Computed values

formula; symmetry; case; functional; remark; E_a for diffusion, equilibrium c_v, Mo-rich [eV]; E_a for diffusion, equilibrium c_v, N-rich [eV]
MoN; Pnma; hafnium diffusion by exchange with a vacancy, on Mo's site, paired with a vacancy of Mo, axes b < c < a, rich limits set by the pure elements or spontaneous vacancies, ignoring other compounds; RPBE on r²SCAN geometries; "the same calculation in r2SCAN missed its lab check; the perfect host can distort, which makes this less sure; a structure wasn't relaxed in its final electronic state; diffusion in real samples may be far faster"; 2.98; 2.54